Computed values

r2SCAN+D3(BJ) predicts that Te substituting for S (site 2 of 3) in PdNb2S6 (C2/m) (1 in 18) has a density of states within about 0.4 eV of the Fermi level of 0.144 states/eV per atom. optB88-vdW predicts that a neutral Au_Mg center in SrMg2YAu4 (R-3m) (32-atom simulation cell) has a density of states within about 0.4 eV of the Fermi level of 0.472 states/eV per atom. DFT (LDA) gives a neutral Va_Mn center in ScMnAsO (P4/nmm) (32-atom simulation cell) a density of states within about 0.4 eV of the Fermi level of 0.585 states/eV per atom, a spin polarisation near the Fermi level of 2.42 % and a largest spin moment on one atom of 3.437 μB. SOGGA gives MgCuSiO4 (Imma) a density of states within about 0.4 eV of the Fermi level of 0.383 states/eV per atom, a spin polarisation near the Fermi level of -69.98 % and a largest spin moment on one atom of 0.584 μB.